Computed values

formula, symmetry, case, functional, remark, energy relative to the R-3m order with 100% unlike pairs [meV/atom]
CuNi₅Sb₂, R3̄m, "ordered, space group R3̄m, 50% unlike pairs", optPBE-vdW, doubtful: it includes the strain energy of another functional's geometry, 88.16